Simulation summary

1. cubic gallium nitride (F-43m), in tension along [110], other stresses relaxed: HSE06 on r²SCAN geometries (remark: the same calculation in r2SCAN missed its lab check) ideal tensile strength (estimated at r2SCAN's peak strain) 35.8 GPa
2. aluminum nitride (P6_3mc), ordered C-for-Al substitution (1 per 8 Al sites), wurtzite structure, neutral Al7CN8 cell of symmetry Cm, in tension along [0001], other stresses relaxed: RPBE (remark: not checked against measurements; the cell distorts with no load, and only one orientation of that was followed; earlier instabilities weren't tested) ideal tensile strength (first peak of the true stress) 25.6 GPa, engineering tensile strain at the peak stress 10.8 %, change in the ideal tensile strength from the pure host's -28.0 %
3. Co (Fm-3m), in tension along [100], other stresses relaxed: RPBE (remark: the same calculation in PBEsol missed its lab check; in PBEsol an instability sets in before the peak) ideal tensile strength (first peak of the true stress) 32.6 GPa
4. W (Im-3m), ordered alloy with Mn on 1 of 16 W sites, neutral W15Mn cell of symmetry Pm-3m, in tension along [100], other stresses relaxed: PBEsol (remark: not checked against measurements; may be of another magnetic state; earlier instabilities weren't tested) ideal tensile strength (first peak of the true stress) 26.7 GPa, engineering tensile strain at the peak stress 12.5 %, change in the ideal tensile strength from the pure host's -10.6 %
5. Σ11 (332)[1-10] symmetric tilt grain boundary in bcc Mo, pulled along its normal at 0 K with the lateral lattice held, 38-site bicrystal 4.5 Å across at its narrowest with boundaries 13 Å apart, 450 eV cutoff: RPBE (remark: not checked against measurements; usually a few % past an instability) ideal tensile strength (the highest normal stress) 24.8 GPa
6. indium phosphide (F-43m), ordered C-for-In substitution (1 per 8 In sites), neutral In7CP8 cell of symmetry R3m, in tension along [111], other stresses relaxed: HSE06 on r²SCAN geometries (remark: not checked against measurements; a rough estimate, from a coarse k-mesh; the cell distorts with no load, and only one orientation of that was followed; earlier instabilities weren't tested) ideal tensile strength (estimated at r2SCAN's peak strain) 9.76 GPa